Calculated properties

orthorhombic HfO2 [No. 29], F_O–V_O pair, charge 0, spin 1/2, on the O site with 3 Hf at a mean 2.10 Å and the O site with 4 Hf at a mean 2.18 Å, about C1 symmetry, nucleus: Hf with 5 O at 2.05 to 2.33 Å and 1 F at 2.33 Å, with the most spin
functional: r²SCAN on HSE06 geometries
remark: the electron may be partly the host's own
net spin on the atom (in its Voronoi cell): 0.235 electrons